amorphous InGaZnO4 cooled from the melt at 270 K/ps, O atom (neighbours Ga at 1.87 Å (which has 4 O), In at 2.14 Å (6 O), In at 2.25 Å (6 O), In at 2.33 Å (6 O)), defect-free, melt-quenched sample 3, broadened by 1 eV, energy scale aligned to the experimental peak of ZnO; LAK with a full core hole on r2SCAN geometries (remark: not checked against measurements; a learned potential made the glass); σ_peak (O K-edge absorption, 1st of 3 peaks): 1.19 Mb; cross section at the 2nd of 3 maxima in the O K-edge NEXAFS: 1.11 Mb; maximum cross-section of the 3rd of 3 peaks in the O K-edge absorption spectrum: 0.30 Mb